amorphous SiO2 with 4.1 OH/nm², W(CO)6 adsorbed on a full inhibitor layer of (dimethylamino)trimethylsilane (bound by SiMe3(NMe2) + H* → SiC3H9* + C2H7N; 2.8 per nm²), less one molecule per cell,, 1.45 nm² cell by HSE06-D3(BJ)//r²SCAN+rVV10 (remark: not checked against measurements; one patch of a glass that a learned potential made; the slab has a lower form) -> molecular ΔE_ads (negative for binding) -0.71 eV